Computed values

| Compound | Symmetry | System | Theory | Result |
|---|---|---|---|---|
| MgCd4Se2Te3 | Cm | (010) surface, 8.9 Å film | PBEsol | valence band maximum below the vacuum level 5.57 eV |
| CrNi$_{5}$ | No. 189 | substitutional aluminum impurity at the nickel site (next to 3 Cr and 9 Ni), site fraction 1/30 | r2SCAN+rVV10 | electronic density of states near the Fermi level (within about 0.4 eV) 1.177 states/eV per atom; spin polarization ratio near the Fermi energy -15.94 %; total spin magnetic moment of the cell 32.19 μB; maximum local spin moment 2.549 μB |
| KLiO | No. 64 | - | r2SCAN+D3(BJ)-ATM | volume 14.2 Å³ per atom |
| TaW$_{2}$Mo | No. 99 | (110) slab, d$_{slab}$ = 6.7 Å | HSE12s | work function Φ 4.83 eV |